Relaxed structures from a DFT study of the reaction SiH3N(CH3)2* → SiH2N(CH3)2* + H* on Si-terminated tetragonal MoSi2(112) precovered with 8.1 Cl per nm²

They can include metastable forms and reference structures, such as a clean host or a free molecule. Learned potentials proposed many of the starting structures, and made any amorphous part.

A slab (Cl10Mo24Si60), relaxed in rev-vdW-DF2 with the first 48 atoms held:
94
Lattice="12.8556 0 0 -3.222 9.6417 0 0 0 27.5" pbc="T T F"
Si 3.178 3.18 6
Si 9.606 3.18 6
Si -0.039 6.394 6
Si 6.389 6.394 6
Si 3.172 9.608 6
Si 9.6 9.608 6
Si 5.609 2.397 6.673
Si 12.036 2.397 6.673
Si 2.392 5.611 6.673
Si 8.82 5.611 6.673
Si -0.825 8.825 6.673
Si 5.603 8.825 6.673
Mo 1.581 1.583 7.321
Mo 8.009 1.583 7.321
Mo 4.793 4.797 7.321
Mo 11.22 4.797 7.321
Mo 1.576 8.011 7.321
Mo 8.004 8.011 7.321
Si 3.982 0.769 7.968
Si 10.41 0.769 7.968
Si 0.765 3.983 7.968
Si 7.193 3.983 7.968
Si 3.977 7.197 7.968
Si 10.404 7.197 7.968
Si 3.196 3.199 8.641
Si 9.624 3.199 8.641
Si -0.02 6.413 8.641
Si 6.407 6.413 8.641
Si 3.191 9.627 8.641
Si 9.619 9.627 8.641
Mo 5.597 2.385 9.289
Mo 12.024 2.385 9.289
Mo 2.38 5.599 9.289
Mo 8.808 5.599 9.289
Mo -0.836 8.813 9.289
Mo 5.591 8.813 9.289
Si 1.57 1.571 9.937
Si 7.997 1.571 9.937
Si 4.781 4.785 9.937
Si 11.209 4.785 9.937
Si 1.564 7.999 9.937
Si 7.992 7.999 9.937
Si 4 0.787 10.609
Si 10.428 0.787 10.609
Si 0.784 4.001 10.609
Si 7.212 4.001 10.609
Si 3.995 7.215 10.609
Si 10.423 7.215 10.609
Mo 3.197 3.194 11.24
Mo 9.601 3.195 11.228
Mo 3.183 9.618 11.225
Mo -0.026 6.404 11.261
Mo 6.406 6.39 11.283
Mo 9.608 9.611 11.276
Si 5.615 2.37 11.88
Si 2.413 5.603 11.865
Si 8.756 5.658 11.892
Si -0.824 8.825 11.874
Si 5.581 8.831 11.894
Si 12.003 2.378 12.035
Si 8.019 1.611 12.536
Si -1.46 4.739 12.554
Si 1.607 1.613 12.668
Si 4.795 4.773 12.705
Si 1.63 8.058 12.681
Si 8.039 8.024 12.778
Mo 4.011 0.788 13.129
Mo 3.985 7.218 13.112
Mo 10.371 0.798 13.194
Mo 7.227 3.931 13.219
Mo 0.88 4.043 13.172
Mo -2.383 7.229 13.188
Si 3.224 3.118 13.801
Si 0.086 6.407 13.815
Si 6.274 6.68 13.821
Si -3.069 9.553 13.797
Si 9.583 4.833 13.973
Si 2.986 9.361 14.367
Si 5.728 2.222 14.457
Si 9.163 2.593 14.508
Si 2.644 5.548 14.483
Si -0.529 8.707 14.49
Si 5.477 9.002 14.534
Si 11.767 1.373 15.14
Cl -0.01 3.248 15.443
Cl 6.77 5.282 15.386
Cl 9.874 6.343 15.563
Cl 2.423 8.792 16.322
Cl 5.38 2.519 16.501
Cl -0.918 8.831 16.537
Cl 8.862 2.57 16.583
Cl 2.66 5.327 16.558
Cl 5.736 8.567 16.569
Cl 11.826 0.721 17.087
